crystal, space group, system, experiment, functional, calculated band gap [eV]
Ti3C2, C2/m, -, -, DFT-r2SCAN, 0.00
TiThAsH, P4/nmm, -, -, DFT-r2SCAN, 0.00
Ag2RuO6As, C2/m, -, -, DFT-r2SCAN, 0.40
GaCu3Ca2Sb, P6_3/mmc, -, -, DFT-r2SCAN, 0.00
AuLi2Cl3, C2/m, -, -, DFT-HSE06, 4.11
FeO, C2/m, -, -, r2SCAN+U, 1.74
Ac3Li3P4, R-3m, -, -, r2SCAN+rVV10, 0.55
berlinite (AlPO4), P3121, -, AlPO4 (phase not stated): optical gap 8.1 eV, DD-r2SCANH, 10.55
AlSiCN, P3m1, -, -, r2SCANh, 1.52
AgPO3, P4_1, -, -, DFT-PBE, 3.15
Pb2KCsF6, P4/mmm, -, -, DFT-PBE, 3.02
BaSn2, P63mc, -, -, DFT-HSE06, 0.11
CsTcO2HF2, P2_1/m, -, -, DFT-r2SCAN, 2.03
AgTl2AsS4, C2/c, -, -, DFT-HSE06, 2.39
Nb2Ta3ZrN3, Cm, -, -, DFT-PBE, 0.00
ReVCl6, P-31c, -, -, r2SCAN+U+rVV10, 1.26
Rb2CuVSe4, Fddd, -, -, r2SCAN+rVV10, 1.20
melilite-type ZnPb2Si2O7, -, -, -, DFT-r2SCAN, 3.41
ZnKP, P6_3/mmc, start: r²SCAN, -, GW (G₀W₀@r2SCAN), 1.94
NbTaHfO7, P1, -, -, DFT-HSE06, 3.74
Fe3TlTe3, P2_1/m, -, -, DFT-r2SCAN, 0.00
MgNaSb, P4/nmm, -, -, evGW0, 2.16
Be4CuCo, F-43m, -, -, DFT-r2SCAN, 0.00
Bi2SeSF2, P4/nmm, -, -, DD-r2SCANH with spin-orbit coupling, 1.37